First-principles data

Crystal	System	Functional	Remark	Result
solid Ru(tfac)2(CO)2	molecular crystal, space group P-1, 2 formula units per primitive cell, an ordered model of a disordered crystal	rev-vdW-DF2	this method missed its lab check on differences between like compounds	ΔZPE of sublimation -3.1 kJ/mol
aqueous [OsO$_4$] complex	tetrahedral configuration, multiplicity 1	B3LYP-D4/C-PCM with no outer waters	-	max. harmonic vib. freq. 1018 1/cm